Simulation summary

formula & functional & remark & result \\
\hline
one N atom on isolated graphene with one C6 ring removed and the dangling bonds of its 6 rim carbons each saturated by one H & transition-state theory on rev-vdW-DF2 on r2SCAN+rVV10 geometries & not checked against measurements; bonds of the sheet break open; rough, by a factor of ten or more; no tunnelling & log_10[k(25 °C)/s⁻¹] for crossing the sheet-penetration barrier from the site where it lands 1.6; log_10[k(400 °C)/s⁻¹] for crossing the sheet-penetration barrier from the site where it lands 7.9 \\
one P atom on suspended 1H-WSe2 monolayer with a closest-spaced top–bottom pair of Se vacancies & transition-state theory on r2SCAN+rVV10 & not checked against measurements; bonds of the sheet break open; only between two bound sites, not for getting free; leaving the opening costs more; rough, by a factor of ten or more; no tunnelling & log_10[k(25 °C)/s⁻¹] for crossing the sheet-penetration barrier from the site where it lands -8.3; lg A for crossing the sheet from the landing state, 25 °C, A in s⁻¹ 12.8; log_10[k(400 °C)/s⁻¹] for crossing the sheet-penetration barrier from the site where it lands 3.5; lg A for crossing the sheet from the landing state, 400 °C, A in s⁻¹ 12.9 \\